Computed values

Ta2WSi2 (space group P4/mbm, No. 127); PBEsol; formation energy from the elements -0.5 eV per atom
MgCu3O4 (space group Cmmm, No. 65); TPSS (remark: doubtful: it includes the strain energy of another functional's geometry); formation energy from the elements -1.0 eV per atom
Hf2Fe3Sn (space group P6_3/mmc, No. 194); MS-B86bl (remark: doubtful: it includes the strain energy of another functional's geometry); formation energy from the elements -0.3 eV per atom
CaCoNi2Ga4 (space group R-3m, No. 166); r²SCAN+rVV10; formation energy from the elements -0.4 eV per atom
NaLiMnI2Br2 (space group C2, No. 5); PBEsol; formation energy from the elements -1.1 eV per atom
Ca5Mg4Al (space group P4/mmm, No. 123); r2SCAN; formation energy from the elements -0.1 eV per atom
Sc2Pd12BiSb (space group I4/mmm); r2SCAN; formation energy from the elements -0.6 eV per atom
Bi2TeSeS (space group C2/m, No. 12); rev-vdW-DF2; formation energy from the elements -0.4 eV per atom
V3Pt5 (space group Amm2, No. 38); MACE-MPA-0 (machine-learned potential); formation energy from the elements -0.5 eV per atom
LiBrF4 (space group I-4, No. 82); r2SCAN; formation energy from the elements -1.7 eV per atom
InGa2Te2Se (space group Cm, No. 8); r2SCAN (remark: doubtful: it includes the strain energy of another functional's geometry); formation energy from the elements -0.5 eV per atom
Hf5Zr2N2 (space group C2/m); r2SCAN; formation energy from the elements -0.8 eV per atom